Simulation summary

| compound | symmetry | case | theory | theoretical energy gap [eV] |
|---|---|---|---|---|
| Co1 Pt2 W1 | No. 139 | nonmagnetic calculation | PBEsol | 0.00 |